With PBEsol, we obtain for IrSb (P63/mmc) a crystal density of 13.51 g cm⁻³, a signed distance to the hull of all other phases (positive above) of 110 meV atom⁻¹ and a density of states at the Fermi level of 0.49 per eV per atom.
Calculations on Ag2BeSnSe4 (I-4) with HSE06, with r²SCAN's spin-orbit correction yield a computed bandgap of the photodiode absorber of 1.36 eV.
With r2SCAN, we obtain for BaSrInSbO6 (F-43m) a net magnetic moment μ of 0.00 μB/atom.
With r²SCAN+rVV10, we obtain for Pd₁₃Ge₂ (No. 2) a shear modulus G of 36 GPa and a modulus of elasticity in tension of 101 GPa.
Calculations on Ti2VO4 (C2/m) (temperature: 300, grain: 50) with Boltzmann equation in r²SCAN+U yield a r2SCAN+U BTE mode-averaged phonon linewidth normalized by frequency at room temperature of 0.93 % and a wave-like tunneling fraction of the lattice thermal conductivity at room temperature from the Boltzmann transport equation with r2SCAN+U of 1.23 %.
Calculations on KTlS₃ (No. 36) with r²SCAN+rVV10 yield a shear modulus G of 10.7 GPa and a modulus of elasticity in tension of 27.8 GPa.
Calculations on Y₃Mg₂Os (No. 123) with r2SCAN yield a V/N of 25.4 A^3/atom.
Calculations on aragonite CaCO₃ (No. 62) (temperature: 300, mass of: Ca, mass: 87.6) with Boltzmann equation in r²SCAN, with Ca's mass set to 87.6 yield a Tr(κph)/3 at room temperature from the phonon Boltzmann equation at the r2SCAN level, with one atomic species assigned a different mass of 2.20 W/mK, a r2SCAN Boltzmann-transport lattice thermal conductivity κl along the best-conducting direction at room temperature after mass substitution on one element of 2.41 W/mK, a r2SCAN BTE phonon thermal conductivity κph in the direction of poorest heat conduction at room temperature, with one element assigned a different mass of 1.98 W/mK, a ratio of maximum to minimum directional lattice thermal conductivity at room temperature from the Boltzmann transport equation with r2SCAN and an altered atomic mass for one element of 1.22, an orientationally averaged lattice thermal conductivity κl at room temperature with monoisotopic elements and mass substitution on one species (Peierls–Boltzmann equation, r2SCAN) of 2.28 W/mK and a mean relative phonon linewidth at room temperature (BTE, r2SCAN, one element's mass changed) of 5.49 %.
Calculations on a (310)-oriented surface of Zn₂Sn₂SbAs₃ (No. 5) with r²SCAN+rVV10 yield a surface energy γ of 0.81 J m⁻².
Calculations on the (100) surface of K2HgSnSe4 (I-42m) with r²SCAN+rVV10 yield a VBM depth below vacuum of 5.88 eV.
With r²SCAN+D4, we obtain for Bi₁₀Se₃ (No. 166) a four-phonon scattering fraction for heat-carrying modes at room temperature from the Boltzmann transport equation with r2SCAN of 24.6 % and a phonon mean free path at 50% cumulative lattice thermal conductivity at room temperature (BTE, r2SCAN) of 12.7 nm.
With r2SCAN, we obtain for Mg₇Ga (No. 225) a V/N of 21.6 A^3/atom.